DFT results

ordered Hf₀.₂₅Zr₀.₇₅C [Pm3̄m, No. 221] | r²SCAN | mass per unit volume: 8.03 g cm⁻³ | energy above the lowest-energy combination of other phases: 4 meV per atom | crystal binding energy relative to isolated atoms: 7.76 eV atom⁻¹ | Fermi-level density of states: 0.12 per eV per atom
Nb36CrSi23 [Pmm2] | r²SCAN | mass per unit volume: 7.03 g cm⁻³ | energy above the lowest-energy combination of other phases: 54 meV per atom | crystal binding energy relative to isolated atoms: 6.37 eV atom⁻¹ | Fermi-level density of states: 0.58 per eV per atom
NdScSi [I4/mmm, No. 139] | r²SCAN | mass per unit volume: 4.91 g cm⁻³ | energy above the lowest-energy combination of other phases: -31 meV per atom | Fermi-level density of states: 0.51 per eV per atom
Hg3Cd8MoTe12 [P1] | r2SCAN+rVV10 | mass per unit volume: 6.28 g cm⁻³ | energy above the lowest-energy combination of other phases: 116 meV per atom | crystal binding energy relative to isolated atoms: 2.33 eV atom⁻¹